[r²SCAN] AlIr in No. 221, Nb diffusion via vacancies, occupying the Ir lattice site, associated with a missing Ir atom (remark: not checked against measurements; the ideal crystal is unstable in this method; an upper bound; activation energies built on it missed their lab check): migration barrier (in all three dimensions) = 5.12 eV, top of the highest hop in which the guest moves (above the lowest guest-vacancy pair) = 3.38 eV
[r2SCAN+rVV10 on r2SCAN geometries] CeO2 in No. 225, cleavage along the (110) plane, fluorite-type structure, stepped cut in a 3.85 × 10.88 Å cell (remark: not checked against measurements; may depend on the slab's thickness): relaxed work of separation (both faces together, for the lowest structure found in r2SCAN) = 2.66 J/m²
[r2SCAN+rVV10] amorphous La2Si2O7, reaction La-O + H2 → La-H + H-O of one molecule with one La-O bond, at one 2.43 Å bond picked as typical, with the attacked La bonded to 8 O, and the leaving O to 1 Si and 2 La at angles of 108° and 157° to the bond (remark: a learned potential made the glass): calculated gap of the cell at Γ (before the molecule comes) = 4.51 eV, calculated gap of the cell at Γ (with the molecule beside it, before it reacts) = 4.57 eV
[CCSD(T)//ωB97X-D3(BJ)] protonolysis reaction Sn(CH3)(OH)3(g) + H2O(g) → Sn(OH)4(g) + CH4(g): reaction enthalpy at 298 K = -27.7 kJ/mol
[r2SCAN+rVV10] antipolar Pbca phase of Hf0.5Zr0.5O2 with Eu substituted on 18.8% of the cation sites and 4.69% of the O sites vacant for charge compensation, fully relaxed Hf13Zr13Eu6O61 supercell, one special quasi-random structure (remark: the antipolar phase is strongly distorted; a more distorted form of the stress-free antipolar phase is lower): effective coordination number of Eu = 7.0, mean bond length of Eu = 2.345 Å, effective coordination number of Hf = 6.5, mean bond length of Hf = 2.130 Å, effective coordination number of Zr = 6.5, mean bond length of Zr = 2.141 Å
[B3LYP-D4/C-PCM] second transition state in the aqueous oxidation of the Si-Si bond of SiH(OH)-SiH2 in the ring SiH(OH)(SiH2)5 (a cluster model of amorphous silicon) by HO2⁻, 3 further explicit waters, etchant at 1 mol/L, multistep oxidation; at this point: Si-O forms, Si-Si breaks, O-O breaks and H transfer: Si-Si distance (bond to the leaving group) = 2.529 Å, magnitude of the imaginary frequency = 436 cm-1
[r2SCAN+rVV10] polar Pca2₁ Hf0.5Zr0.5O2 containing Lu on 6.25% of cation sites together with compensating O-site vacancies on 1.56% of O sites, epitaxially strained to the (001) plane of the polar phase at +2% biaxial strain, in its own lowest-energy orientation, single Hf15Zr15Lu2O63 SQS: volume per cation site = 34.47 Å³, mean in-plane stress (positive if tensile) = 5.9 GPa
[LAK ΔSCF on r2SCAN geometries] monoclinic ZrO2(010) slab contacted on both sides by TiN(001), with a surplus of 5.5 O atoms nm⁻², Zr atom (bonded to 7 O at 2.05 to 2.34 Å; 3.5 Å from the defect's centre; 3.2 Å into the monoclinic ZrO2(010) from the electrode's outer plane) at Y on Zr's site (2.9 Å into the monoclinic ZrO2(010) from the electrode's outer plane) in a stack (remark: atoms' shifts narrowly missed their lab check; one small model of the interface; a final state screened by an electron from the metal, up to 1 eV under the poorly screened one; the oxide's binding energies are probably too high): difference of the Zr 3d binding energy from that of gaseous ZrF4 (the solid's counted from the Fermi level, and the gas's from the vacuum level) = -8.82 eV
[r2SCAN on r2SCAN+rVV10 geometries] amorphous phase of LaAlO3, reaction Al-O + HCl → Al-Cl + H-O of one molecule with one Al-O bond, for one 1.74 Å Al–O bond chosen for a low-energy transition state, attacked Al bonded to 4 O, leaving O bonded to 2 Al and 1 La at 114° and 139° to that bond (remark: the same calculation in r2SCAN+rVV10 missed its lab check on reaction energies; a learned potential made the glass; other bonds change too; the search is unsure in glasses with a metal; the molecule falls apart with no barrier; the attacked bond doesn't fully break): reaction energy (from the free gas and the empty glass, negative if favourable) = -0.44 eV
[r2SCAN+rVV10] a bilayer of GaSe-type GaInS2 (S-Ga-In-S from the bottom) sliding from AbbA BccB to AbbA CaaC stacking, sites lettered from the bottom, anions in capitals (remark: not checked against measurements): sliding barrier (out of AbbA CaaC stacking) = 13.90 meV per unit cell
[r2SCAN+rVV10] Si-alloyed polar Pca2₁ Hf0.25Zr0.75O2 with Si on 3.12% of cation sites, fully relaxed (zero stress), one Zr24Hf7SiO64 SQS realization, single ferroelectric domain, Voigt axes 1 ∥ long lattice vector and 3 ∥ P counted from fluorite (remark: not checked against measurements): piezoelectric constant d33 = -2.8 pm/V, piezoelectric constant d31 = -4.3 pm/V, piezoelectric constant d32 = -3.2 pm/V, piezoelectric constant d15 = -5.1 pm/V, piezoelectric constant d24 = 20.3 pm/V, piezoelectric constant d33,f of a clamped film (along c) = -4.62 pm/V
[r2SCAN+rVV10] slab model of the antipolar orthorhombic Pbca ZrO2 (010) surface (free-standing, 6 cation layers), HF adsorbed on both surfaces at 2 per 51 Å² each, indexed to lattice parameters 10.1, 5.3 and 5.1 Å (remark: not checked against measurements): surface stress along the cell's 5.08 Å edge (positive if tensile) = -0.14 N/m, surface stress perpendicular to the cell's 5.08 Å edge (positive if tensile) = -0.50 N/m, magnitude of the shear surface stress along the cell's 5.08 Å edge = 0.00 N/m
[r²SCAN] amorphous In-Ga-Zn-O (In:Ga:Zn = 1:4:1), O atom (bonded to 2 Ga and 1 Zn; 2.80 Å from the defect) at an O vacancy (charge +2; the missing O was bonded to 2 Ga and 1 Zn; nearest metals Zn at 2.0 Å, Ga at 2.4 Å, Ga at 3.0 Å, Zn at 3.5 Å and In at 3.6 Å) (remark: such values missed their lab check; a learned potential made the glass): quadrupole coupling C_Q of ¹⁷O = 4.93 MHz, field-gradient asymmetry η = 0.24
[PBE0-D3(BJ)/SMD//B3LYP-D4] H3O⁺-promoted hydrolysis of the Si–N bond of the Si3N4 model cluster Si(OH)3-NHSiH3 in water, 6 added explicit waters, c(etchant) = 1 mol/L, along the associative path (remark: this method missed its lab check; ωB97M-V's Si-N barriers are far below those from measured etch rates): Gibbs energy barrier at 25 °C (largest rise from the reactants or any minimum reached first) = 40.8 kJ/mol, log10 of the Eyring rate per bond in s⁻¹ (25 °C, 1 mol/L of etchant) = 5.6
[ωB97M-V//ωB97X-D3(BJ)] dissociative electron attachment to gas-phase GaCl2(NiPr2) producing GaCl2⁻ and NiPr2 (remark: not checked against measurements): thermochemical threshold energy at 0 K = 0.03 eV
[HSE06-D3(BJ)//r2SCAN+rVV10] ZnF2(101), reaction Zn(acac)* + F* + Hacac(g) → Zn(acac)2* + HF(g) at a top Zn atom (originally bonded to 5 F), 1.32 nm² slab cell (remark: not checked against measurements; a state may be metastable): reaction energy of the ligand's uptake = -0.14 eV
[r²SCAN] Si on Ga's site with added H near the interface of pseudomorphic Al0.25Ga0.75N on GaN(0001), 4.2 Å into the Al0.25Ga0.75N from interface 1, the Ga face, (0001), of GaN against Al0.25Ga0.75N (remark: one site in one model; the passivant doesn't stay bonded at the defect; its depth differs with its charge; not checked against measurements): passivation reaction energy (negative if exothermic) exchanging atoms with H2 molecules (Fermi level at mid-gap of GaN) = 1.23 eV
[HSE06 on r2SCAN+rVV10 geometries] layered hexagonal (held flat) AlN with Mg on 25% of the cation sites and Zr on 25% of the cation sites, with the dopants filling whole columns along c, Al24Mg12Zr12N48 cell at its equilibrium lattice parameters (remark: not checked against measurements): energy relative to the wurtzite phase = 62.8 meV per formula unit
[HSE06 on r2SCAN+rVV10 geometries] scandium-doped o-HfO2 (Pbcn), dopant content 6.25% of cation sites, compensating oxygen-vacancy content 1.56% of oxygen sites, epitaxially strained to the (001) plane of the polar phase at -2% biaxial strain, in its own lowest-energy orientation, single Hf30Sc2O63 SQS (remark: not checked against measurements): highest filled level relative to the polar Pca21 film's (aligned at the anions) = -0.45 eV, lowest empty level relative to the polar Pca21 film's (aligned at the anions) = -0.07 eV
[r2SCAN-D4//ωB97X-D3(BJ)] the gas-phase silylation MoO2I2 + SiH2Cl2 → MoO2(SiHCl2)I + HI (remark: not checked against measurements; a species has a lower, rearranged form): reaction enthalpy at 298 K = 125.7 kJ/mol
[r2SCAN+rVV10] wurtzite-phase Zn0.67Mg0.33O (0001) layer between two grounded C-terminated TiC (111) contacts, 8 cation layers thick, ordered alloy with zigzag minority-cation chains, rock-salt TiC strained to match the film, single domain (remark: the same calculation in HSE06 missed its lab check; the electrode is strained by up to 6.1%; an electrode reconstructed; an interface reacted): electron barrier (interface that the polarization points away from) = 1.49 eV, electron barrier (interface that the polarization points toward) = 0.32 eV, hole barrier (interface that the polarization points away from) = 0.68 eV, hole barrier (interface that the polarization points toward) = 1.86 eV
[r2SCAN-D4/SMD//B3LYP-D4] hydrolytic cleavage of the scandium–oxygen bond of the Sc2O3 model compound ScF2(H2O)-OSc(OH)2(H2O) by H2O in an aqueous medium, +3 explicit H2O, pure H2O, hydrolysis (remark: this method missed its lab check; the metal has fewer neighbors than in many solids, so may react far more easily than its film; the metal may hold too few waters; ωB97M-V's barriers on metals are below measured ones; forms with a further bridge, which can be much lower, were left out): Gibbs energy barrier at 25 °C (largest rise from the reactants or any minimum reached first) = 42.2 kJ/mol, log10 of the Eyring rate per bond in s⁻¹ (25 °C, in pure water) = 5.4
[HISS] Si2N2O in No. 36, P incorporated on the Si sublattice, net magnetization 0 μB (q = -1), 1 μB (q = -2) (remark: it has rearranged away from the named sites; one charge is never the lowest (negative U); such values missed their lab check): relaxation energy (charge -1, from the geometry of charge -2) = 2.72 eV
[transition-state theory on RPBE with PBEsol's prefactor] a single Ge adatom on Pd(111) (remark: the same calculation in r2SCAN+rVV10 missed its lab check on barriers; the slab's magnetism may be an artefact): rate per path of hopping in the easiest direction (25 °C) = 1.3e+09 s⁻¹, rate per path of hopping in the easiest direction (100 °C) = 6e+09 s⁻¹, rate per path of hopping in the easiest direction (250 °C) = 3.5e+10 s⁻¹, rate per path of hopping in the easiest direction (400 °C) = 9.3e+10 s⁻¹
[ωB97M-V//ωB97X-D3(BJ)] gas-phase dissociation Sn(hmds)(OH)⁺ → Sn(hmds) + OH⁺, hmds: bis(trimethylsilyl)amido (remark: not checked against measurements): dissociation energy at 0 K = 9.18 eV
[r2SCAN+rVV10] clean Ir(111), Cl atom (bonded to Si, and to Ir of the surface) of intact adsorbed SiMe2Cl2, coverage = 0.98/nm2 (remark: at best metastable, as a reacted form is lower): bond length Cl-Si = 2.12 Å, bond length Cl-Ir (to the surface) = 2.62 Å, height above the adsorbate-free surface's top heavy atom = 2.6 Å
[ωB97X-D3(BJ)] gas-phase protolysis MoHCp2I + HI → MoCp2I2 + H2: activation entropy at 298 K and 1 bar (from separated reactants, singlet path) = -134.0 J/(mol K), zero-point contribution to the activation enthalpy (from separated reactants, singlet path) = 1.0 kJ/mol
[LDA] perovskite BaTiO3 with 1 Ti replaced by C in a supercell of 8 formula units, R3m, stress-free, axes a_pc ≤ b_pc ≤ c_pc (remark: not checked against measurements; functionals give different forms of the perovskite cell; includes local shifts around the defects): mean polar displacement of Ti along a = 0.094 Å, mean polar displacement of Ti along b = 0.094 Å, mean polar displacement of Ti along c = 0.094 Å
[DD-r2SCAN] alpha-quartz SiO2, vacancy–Al complex (V_{O}–Al_{Si}), total magnetic moment 0 μB for q = +1 and 1 μB for q = 0, metastable configuration at q = +1 (remark: it has rearranged away from the named sites; one charge is never the lowest (negative U); such values missed their lab check): vertical emission energy if radiative (electron capture at charge +1) = 2.10 eV, vertical photoionization energy (electron release from charge 0) = 8.42 eV, vertical emission energy if radiative (hole capture at charge 0) = 2.16 eV, vertical photoionization energy (hole release from charge +1) = 8.48 eV
[r2SCAN ΔSCF] amorphous In-Ga-Zn-O (In:Ga:Zn = 3:1:1), O atom (neighbours In at 2.20 Å (which has 6 O), In at 2.25 Å (6 O), In at 2.34 Å (6 O), In at 2.44 Å (4 O); 3.35 Å from the defect) at an O vacancy holding one H (charge -1; as H on metal; the missing O was bonded to 4 In; nearest metals In at 2.2 Å, In at 2.3 Å, In at 2.5 Å, In at 2.6 Å and Ga at 3.5 Å) (remark: not checked against measurements; a learned potential made the glass; it may ionize in a larger cell; metals trap two of the electrons, and in HSE06 such forms are almost never as stable as charge +1; without the cell's charged background, about 0.2 eV higher per unit of positive charge): core-level O 1s binding-energy shift (relative to its element's mean in the defect-free film) = -1.10 eV
[DD-r2SCAN] zircon (ZrSiO4), H in an interstitial position, total magnetic moment 1 μB for q = 0 and 0 μB for q = -1, metastable configuration at q = 0 (remark: one charge is never the lowest (negative U); one vibration describes it poorly; such values missed their lab check): Huang Rhys factor (charge 0, from the geometry of charge -1) = 46, effective phonon energy (charge 0, along the 0/-1 configuration coordinate) = 43 meV, Huang Rhys factor (charge -1, from the geometry of charge 0) = 46, effective phonon energy (charge -1, along the 0/-1 configuration coordinate) = 55 meV, emission width at 0 K (hole capture at charge -1) = 0.69 eV
[r2SCAN+rVV10] anatase TiO2(101) fluorinated to 5.2 terminal and 5.2 bridging F per nm², following replacement of 2.6 O per nm² with 2 F apiece, reaction O(surface) + 2 HF(g) → 2 F(surface) + H2O(g), 1.16 nm² slab cell (remark: not checked against measurements; a rebuilt layer, which a real surface needn't reach): mean reaction energy (from zero up to this coverage) = -0.79 eV, mean reaction energy (from 1.7 per nm² up to this coverage) = -0.90 eV